Simulation summary

Calculations on Zr2CoPtCu2Al2 in P-4m2 with DFT (PBEsol) yield a DOS within ~0.2 eV of EF of 0.663 states/eV per atom.

With TM, we obtain for calcium magnesium platinum germanide (Ca2MgPt4Ge3) in P-4m2, no. 115 ((110) biaxial strain, ε = -1%) a DOS within ~0.2 eV of EF of 0.540 states/eV per atom.

With N12, we obtain for InGaAsSb in Pmmn (on the lattice of InAlAsSb) (remark: doubtful) a DOS within ~0.2 eV of EF of 0.392 states/eV per atom.

With LAK, we obtain for magnesium platinum phosphide (MgPt5P) in P4/mmm, no. 123 a DOS within ~0.2 eV of EF of 0.399 states/eV per atom.